| Crystal | Space group | Case | Functional | Density of states within about 0.4 eV of the Fermi level [states/eV per atom] |
|---|---|---|---|---|
| Y8CTe3S3 | R-3m | neutral missing yttrium atom (v_Y) (3-fold site), 30 atoms per supercell | GAM | 0.530 |
| YCu7O12 | Im-3 | - | SOGGA11 | 0.416 |